Relaxed structures from a DFT study of the W vacancy at the 1/2⟨111⟩ edge dislocation in W (Im-3m)

They can include metastable forms and reference structures, such as a clean host or a free molecule. Learned potentials proposed many of the starting structures, and made any amorphous part.

The defect in the dipole's cell (W608), relaxed in PBEsol with the first 428 atoms held:
608
Lattice="39.8148 0 0 0.4843 31.2347 -2.5757 0 0 7.7272" pbc="T T T"
W 0.711 15.689 -1.291
W 3.355 15.82 -1.294
W 6.01 15.929 -1.294
W 14.012 15.882 -1.284
W 8.679 15.984 -1.291
W 11.351 15.967 -1.287
W 27.293 19.743 -1.307
W 29.903 19.706 -1.28
W 32.508 19.807 -1.268
W 24.691 19.888 -1.308
W 22.074 20.048 -1.298
W 35.114 19.969 -1.275
W 37.748 20.111 -1.284
W 0.592 20.234 -1.29
W 19.429 20.182 -1.291
W 3.272 20.339 -1.292
W 16.762 20.297 -1.286
W 5.967 20.417 -1.292
W 11.377 20.444 -1.288
W 14.076 20.389 -1.286
W 8.672 20.455 -1.29
W 28.317 24.322 -1.302
W 25.301 24.433 -1.316
W 34.634 24.493 -1.264
W 22.467 24.559 -1.307
W 37.432 24.606 -1.277
W 0.388 24.712 -1.285
W 19.688 24.675 -1.297
W 3.152 24.807 -1.289
W 16.925 24.777 -1.291
W 5.909 24.88 -1.291
W 8.663 24.918 -1.29
W 11.415 24.911 -1.289
W 14.168 24.861 -1.289
W 28.538 28.661 -1.29
W 31.413 28.692 -1.287
W 25.661 28.755 -1.287
W 34.294 28.822 -1.287
W 22.781 28.905 -1.29
W 19.92 29.047 -1.291
W 37.164 28.962 -1.287
W 40.011 29.091 -1.287
W 3.028 29.21 -1.289
W 17.08 29.177 -1.29
W 5.849 29.31 -1.29
W 14.257 29.289 -1.29
W 8.653 29.368 -1.291
W 11.45 29.361 -1.29
W 31.744 24.36 -1.244
W 5.374 9.097 -0.057
W 7.901 9.272 -0.063
W 26.541 22.045 -0.076
W 0.574 0.068 -0.001
W 17.627 0.074 -0.002
W 3.426 0.197 -0.001
W 14.772 0.211 -0.003
W 6.273 0.311 -0.003
W 11.928 0.324 0
W 9.102 0.365 -0.002
W 34.573 4.195 0
W 37.372 4.295 -0.003
W 0.37 4.408 -0.006
W 3.21 4.536 -0.01
W 6.105 4.687 -0.01
W 12.079 4.715 -0.001
W 9.093 4.819 0
W 37.193 8.722 -0.002
W 39.901 8.827 -0.008
W 2.76 8.949 -0.023
W 10.375 9.293 0.041
W 37.052 13.234 0.002
W 39.701 13.363 0
W 2.523 13.502 -0.004
W 5.157 13.643 -0.005
W 7.801 13.742 -0.004
W 13.098 13.666 0.002
W 10.452 13.753 0
W 31.679 17.526 0.002
W 34.318 17.644 0.003
W 36.952 17.787 0.001
W 18.472 17.949 0.001
W 39.592 17.923 -0.003
W 2.43 18.047 -0.005
W 5.097 18.148 -0.005
W 15.82 18.071 0.002
W 7.779 18.21 -0.003
W 10.468 18.217 0
W 13.151 18.166 0.002
W 29.042 21.943 -0.008
W 23.981 22.227 -0.038
W 34.084 22.199 0.041
W 36.724 22.337 0.015
W 21.334 22.366 -0.014
W 18.644 22.481 -0.005
W 39.41 22.452 0.003
W 2.308 22.552 -0.002
W 5.031 22.632 -0.004
W 15.933 22.578 -0.001
W 7.758 22.681 -0.003
W 10.486 22.687 -0.001
W 13.212 22.651 0
W 27.516 26.477 0.012
W 30.499 26.459 -0.01
W 24.566 26.638 -0.007
W 33.462 26.607 0.008
W 21.699 26.785 -0.009
W 36.336 26.751 0.008
W 18.875 26.91 -0.005
W 39.164 26.873 0.003
W 2.158 26.983 0
W 16.072 27.02 -0.002
W 4.952 27.076 -0.002
W 7.733 27.134 -0.003
W 10.508 27.145 -0.002
W 13.285 27.104 -0.001
W 33.269 30.965 0
W 36.119 31.087 -0.002
W 38.972 31.217 -0.001
W 12.895 9.13 0.063
W 31.534 22.019 0.076
W 7.845 6.914 1.249
W 33.685 1.962 1.288
W 36.509 2.071 1.286
W 39.346 2.193 1.285
W 2.385 2.325 1.284
W 13.895 2.44 1.286
W 5.261 2.468 1.286
W 8.141 2.579 1.282
W 11.014 2.568 1.288
W 36.365 6.465 1.286
W 39.13 6.564 1.281
W 2.091 6.674 1.271
W 4.908 6.789 1.259
W 11.331 6.902 1.325
W 36.219 10.936 1.29
W 38.894 11.047 1.287
W 1.731 11.175 1.279
W 4.355 11.326 1.27
W 6.958 11.479 1.267
W 9.565 11.543 1.288
W 12.173 11.461 1.306
W 33.473 15.345 1.292
W 36.124 15.464 1.291
W 38.766 15.598 1.287
W 1.592 15.734 1.284
W 14.896 15.844 1.292
W 4.239 15.86 1.281
W 12.24 15.945 1.29
W 6.899 15.955 1.283
W 9.57 15.986 1.287
W 28.16 19.714 1.275
W 30.771 19.728 1.302
W 25.556 19.831 1.266
W 33.374 19.86 1.307
W 22.949 19.998 1.275
W 35.988 20.02 1.298
W 20.313 20.139 1.283
W 38.631 20.154 1.289
W 1.483 20.271 1.284
W 17.653 20.261 1.288
W 4.169 20.369 1.283
W 6.868 20.435 1.285
W 12.278 20.431 1.289
W 14.973 20.361 1.29
W 9.574 20.457 1.287
W 29.625 24.324 1.299
W 26.275 24.381 1.25
W 32.724 24.407 1.321
W 23.402 24.52 1.266
W 35.573 24.531 1.308
W 20.612 24.637 1.277
W 38.357 24.643 1.295
W 1.309 24.746 1.289
W 17.845 24.745 1.283
W 4.072 24.835 1.286
W 15.086 24.836 1.286
W 6.828 24.898 1.285
W 9.58 24.921 1.286
W 12.332 24.899 1.287
W 26.622 28.713 1.289
W 29.496 28.659 1.29
W 32.372 28.73 1.287
W 23.739 28.855 1.287
W 35.253 28.87 1.289
W 20.871 29.001 1.285
W 38.115 29.006 1.289
W 1.141 29.131 1.288
W 18.025 29.135 1.285
W 3.97 29.246 1.286
W 6.786 29.336 1.285
W 12.383 29.343 1.285
W 15.196 29.255 1.286
W 9.586 29.374 1.285
W 3.644 8.994 2.544
W 6.228 9.16 2.504
W 8.746 9.3 2.54
W 27.375 21.99 2.507
W 24.843 22.174 2.525
W 1.525 0.112 2.575
W 4.377 0.238 2.574
W 15.724 0.166 2.573
W 7.218 0.338 2.571
W 12.874 0.291 2.574
W 10.042 0.362 2.574
W 35.505 4.226 2.575
W 38.308 4.331 2.572
W 1.313 4.449 2.568
W 4.167 4.583 2.566
W 7.089 4.737 2.574
W 13.058 4.661 2.581
W 10.076 4.81 2.566
W 38.098 8.755 2.572
W 0.982 8.865 2.564
W 11.222 9.255 2.642
W 35.28 13.158 2.579
W 37.936 13.276 2.577
W 0.766 13.408 2.574
W 3.401 13.55 2.571
W 13.976 13.623 2.578
W 6.037 13.683 2.571
W 11.336 13.732 2.577
W 8.685 13.758 2.573
W 32.56 17.559 2.578
W 35.196 17.692 2.578
W 37.831 17.834 2.575
W 0.66 17.966 2.572
W 16.705 18.033 2.577
W 3.317 18.084 2.57
W 14.043 18.138 2.578
W 5.99 18.174 2.571
W 8.675 18.219 2.573
W 11.364 18.205 2.576
W 29.852 21.943 2.608
W 32.369 22.081 2.645
W 34.953 22.248 2.605
W 22.222 22.323 2.556
W 19.544 22.444 2.569
W 37.614 22.377 2.585
W 0.498 22.487 2.577
W 16.838 22.548 2.574
W 3.215 22.581 2.572
W 14.12 22.63 2.576
W 5.939 22.653 2.572
W 8.667 22.688 2.573
W 11.395 22.68 2.575
W 28.518 26.434 2.583
W 31.505 26.505 2.575
W 25.536 26.583 2.568
W 22.649 26.739 2.566
W 34.427 26.659 2.583
W 37.282 26.793 2.581
W 19.814 26.871 2.57
W 40.102 26.911 2.577
W 3.09 27.016 2.574
W 17.005 26.986 2.572
W 5.88 27.1 2.573
W 8.658 27.144 2.573
W 11.433 27.137 2.574
W 14.212 27.08 2.574
W 31.377 30.904 2.578
W 34.218 31.004 2.575
W 37.07 31.13 2.574
W 3.022 6.712 3.841
W 5.87 6.835 3.829
W 5.223 11.382 3.842
W 7.826 11.514 3.846
W 26.424 19.783 3.842
W 23.821 19.945 3.847
W 27.263 24.342 3.824
W 24.346 24.479 3.839
W 21.538 24.598 3.849
W 34.625 1.996 3.863
W 37.454 2.111 3.861
W 0.48 2.236 3.86
W 3.342 2.372 3.86
W 14.856 2.39 3.862
W 6.223 2.512 3.862
W 11.973 2.532 3.86
W 9.099 2.584 3.859
W 37.286 6.497 3.86
W 0.238 6.599 3.854
W 8.96 6.919 3.85
W 12.319 6.864 3.899
W 37.113 10.971 3.865
W 39.78 11.088 3.86
W 2.609 11.222 3.852
W 13.041 11.413 3.883
W 10.437 11.53 3.874
W 34.358 15.382 3.868
W 37.005 15.508 3.865
W 39.646 15.643 3.862
W 2.473 15.778 3.858
W 15.778 15.802 3.867
W 5.124 15.897 3.857
W 13.127 15.916 3.867
W 7.788 15.974 3.86
W 10.46 15.981 3.864
W 29.031 19.7 3.86
W 31.639 19.763 3.882
W 34.242 19.916 3.879
W 21.195 20.095 3.856
W 36.866 20.067 3.87
W 18.542 20.222 3.863
W 39.518 20.195 3.863
W 2.377 20.306 3.859
W 15.868 20.331 3.865
W 5.068 20.395 3.859
W 7.77 20.447 3.861
W 13.178 20.412 3.865
W 10.476 20.453 3.863
W 30.748 24.329 3.899
W 33.686 24.453 3.89
W 36.505 24.568 3.879
W 18.767 24.71 3.857
W 39.28 24.678 3.868
W 2.231 24.778 3.863
W 16.005 24.808 3.861
W 4.99 24.859 3.861
W 7.746 24.911 3.861
W 10.498 24.919 3.862
W 13.25 24.882 3.862
W 27.58 28.676 3.862
W 30.454 28.664 3.868
W 24.7 28.804 3.863
W 33.333 28.774 3.864
W 36.209 28.917 3.865
W 21.824 28.954 3.861
W 39.063 29.049 3.864
W 18.971 29.092 3.86
W 2.086 29.171 3.863
W 16.137 29.217 3.861
W 4.91 29.28 3.861
W 13.319 29.319 3.861
W 7.72 29.356 3.861
W 10.518 29.371 3.861
W 16.676 0.12 5.149
W 5.325 0.277 5.149
W 13.822 0.253 5.149
W 8.161 0.356 5.148
W 36.438 4.259 5.149
W 39.246 4.369 5.146
W 2.259 4.491 5.142
W 5.133 4.634 5.141
W 11.078 4.768 5.137
W 39.001 8.79 5.146
W 1.873 8.905 5.135
W 4.513 9.043 5.108
W 7.064 9.223 5.073
W 1.645 13.455 5.149
W 4.278 13.598 5.146
W 6.918 13.717 5.147
W 38.711 17.879 5.149
W 1.544 18.008 5.147
W 4.206 18.118 5.146
W 6.884 18.195 5.147
W 28.222 21.951 5.107
W 25.703 22.115 5.086
W 23.107 22.277 5.124
W 20.442 22.406 5.141
W 17.742 22.515 5.148
W 4.122 22.608 5.147
W 6.848 22.669 5.148
W 29.501 26.424 5.149
W 23.604 26.691 5.143
W 20.755 26.829 5.144
W 17.939 26.949 5.147
W 6.806 27.119 5.148
W 9.583 27.148 5.149
W 15.141 27.052 5.149
W 39.438 0.025 5.15
W 2.475 0.155 5.151
W 10.984 0.347 5.151
W 14.028 4.606 5.156
W 8.095 4.783 5.159
W 36.287 8.69 5.151
W 12.057 9.2 5.225
W 9.556 9.3 5.156
W 36.167 13.195 5.154
W 38.819 13.319 5.152
W 12.218 13.703 5.154
W 9.568 13.762 5.15
W 33.439 17.599 5.154
W 36.074 17.739 5.153
W 17.589 17.992 5.153
W 14.932 18.106 5.154
W 9.572 18.221 5.15
W 12.259 18.189 5.153
W 30.696 21.97 5.212
W 33.223 22.145 5.207
W 35.836 22.293 5.172
W 38.511 22.415 5.157
W 1.403 22.52 5.151
W 15.027 22.606 5.151
W 9.577 22.69 5.15
W 12.304 22.668 5.151
W 26.515 26.529 5.15
W 32.489 26.555 5.159
W 35.384 26.706 5.16
W 38.225 26.834 5.155
W 1.223 26.947 5.152
W 4.022 27.047 5.15
W 12.358 27.123 5.15
W 32.322 30.931 5.152
W 35.168 31.045 5.15
W 38.021 31.173 5.15
W 35.567 2.032 6.438
W 38.399 2.151 6.436
W 1.431 2.28 6.436
W 4.301 2.42 6.437
W 12.933 2.49 6.436
W 7.182 2.55 6.436
W 10.057 2.582 6.439
W 35.444 6.435 6.438
W 38.208 6.53 6.435
W 1.163 6.636 6.426
W 3.961 6.749 6.413
W 6.849 6.882 6.393
W 35.324 10.903 6.442
W 38.005 11.008 6.439
W 0.849 11.131 6.433
W 3.483 11.273 6.424
W 6.089 11.435 6.417
W 8.694 11.537 6.429
W 35.241 15.422 6.443
W 37.886 15.553 6.44
W 13.293 6.811 6.466
W 10.273 6.922 6.451
W 11.304 11.501 6.455
W 19.299 15.62 -1.289
W 16.66 15.757 -1.285
W 26.23 4.139 0.008
W 29.006 4.102 0.002
W 31.785 4.125 0.001
W 23.454 4.2 -0.004
W 20.666 4.3 0.001
W 17.844 4.417 0.004
W 14.994 4.555 0.006
W 23.584 8.637 0.03
W 26.274 8.575 0.003
W 29.01 8.553 -0.009
W 31.74 8.574 0.004
W 34.47 8.634 0.001
W 20.871 8.728 0.006
W 18.166 8.838 0.011
W 15.494 8.967 0.025
W 26.329 13.036 0.005
W 29.017 13.014 0.002
W 31.708 13.045 0.003
W 23.661 13.13 -0.007
W 34.388 13.123 0.003
W 21.013 13.247 -0.005
W 18.367 13.382 -0.003
W 15.734 13.525 0.003
W 26.378 17.537 -0.004
W 29.027 17.479 0
W 23.743 17.664 -0.005
W 21.112 17.811 -0.002
W 27.609 30.899 -0.001
W 30.433 30.888 0.001
W 24.773 30.994 0.001
W 21.922 31.126 0
W 25.274 1.936 1.29
W 28.073 1.877 1.286
W 30.873 1.889 1.287
W 22.46 2.032 1.288
W 19.627 2.155 1.288
W 16.773 2.291 1.288
W 28.085 6.334 1.289
W 30.84 6.335 1.288
W 25.336 6.386 1.293
W 33.602 6.384 1.288
W 19.837 6.532 1.292
W 22.612 6.456 1.3
W 17.066 6.649 1.302
W 14.253 6.765 1.31
W 25.405 10.806 1.291
W 28.104 10.779 1.288
W 30.814 10.792 1.289
W 33.525 10.846 1.29
W 22.742 10.894 1.295
W 20.061 11.024 1.287
W 17.407 11.145 1.295
W 14.779 11.299 1.302
W 25.467 15.319 1.284
W 28.132 15.256 1.284
W 30.806 15.266 1.289
W 22.819 15.439 1.283
W 20.179 15.574 1.286
W 17.54 15.712 1.29
W 18.582 0.03 2.575
W 27.162 4.109 2.579
W 29.932 4.102 2.577
W 32.712 4.145 2.576
W 24.385 4.18 2.575
W 21.593 4.262 2.573
W 18.788 4.377 2.579
W 15.95 4.506 2.583
W 27.166 8.562 2.572
W 29.903 8.555 2.576
W 32.649 8.59 2.577
W 21.795 8.694 2.577
W 35.377 8.661 2.577
W 19.078 8.798 2.581
W 16.383 8.921 2.595
W 13.757 9.07 2.624
W 27.229 13.035 2.577
W 29.915 13.019 2.577
W 24.552 13.092 2.572
W 32.603 13.066 2.578
W 21.892 13.21 2.568
W 19.248 13.335 2.573
W 16.611 13.476 2.577
W 27.259 17.508 2.573
W 29.91 17.482 2.576
W 24.62 17.618 2.572
W 21.989 17.762 2.573
W 19.354 17.903 2.577
W 28.551 30.884 2.577
W 25.719 30.956 2.575
W 22.873 31.081 2.577
W 20.018 31.218 2.575
W 26.299 10.792 3.849
W 26.21 1.905 3.864
W 29.008 1.872 3.865
W 31.808 1.908 3.863
W 23.402 2 3.862
W 20.576 2.115 3.866
W 17.727 2.245 3.865
W 29.009 6.321 3.864
W 31.762 6.349 3.863
W 23.524 6.434 3.857
W 26.247 6.363 3.852
W 34.521 6.408 3.864
W 20.765 6.509 3.865
W 17.996 6.609 3.873
W 15.196 6.725 3.884
W 29.014 10.787 3.863
W 31.721 10.804 3.864
W 23.632 10.86 3.853
W 34.423 10.873 3.866
W 20.957 10.973 3.86
W 18.294 11.1 3.867
W 15.652 11.245 3.875
W 26.355 15.293 3.86
W 29.024 15.253 3.863
W 31.696 15.286 3.866
W 23.702 15.392 3.858
W 21.06 15.526 3.862
W 18.42 15.665 3.865
W 22.534 4.244 5.144
W 25.369 8.592 5.117
W 28.093 8.555 5.146
W 30.827 8.562 5.15
W 22.681 8.666 5.146
W 22.783 13.156 5.141
W 20.131 13.287 5.146
W 28.143 17.487 5.15
W 25.498 17.574 5.148
W 22.866 17.714 5.148
W 26.665 30.924 5.15
W 25.314 4.148 5.155
W 28.08 4.103 5.153
W 30.859 4.11 5.153
W 33.641 4.168 5.151
W 19.728 4.34 5.152
W 16.9 4.461 5.158
W 33.561 8.61 5.154
W 19.961 8.762 5.163
W 17.27 8.877 5.161
W 14.619 9.016 5.189
W 28.119 13.02 5.152
W 30.813 13.03 5.154
W 25.445 13.069 5.151
W 33.496 13.092 5.154
W 17.489 13.428 5.151
W 14.856 13.575 5.155
W 30.795 17.498 5.153
W 20.233 17.858 5.151
W 29.492 30.879 5.152
W 23.824 31.037 5.153
W 20.97 31.172 5.15
W 27.143 1.888 6.441
W 29.94 1.877 6.44
W 32.745 1.933 6.439
W 24.339 1.964 6.439
W 21.518 2.072 6.438
W 18.678 2.199 6.44
W 15.816 2.34 6.438
W 27.18 6.336 6.434
W 29.927 6.327 6.439
W 24.429 6.396 6.439
W 32.682 6.364 6.441
W 21.674 6.471 6.445
W 18.914 6.571 6.447
W 24.519 10.842 6.436
W 27.214 10.795 6.433
W 29.917 10.786 6.439
W 32.624 10.823 6.442
W 21.837 10.944 6.44
W 19.173 11.059 6.441
W 16.528 11.193 6.447
W 27.243 15.271 6.438
W 29.915 15.255 6.44
W 32.584 15.312 6.443
W 24.584 15.354 6.434
W 21.938 15.481 6.434
W 16.134 6.686 6.456
W 13.908 11.356 6.458
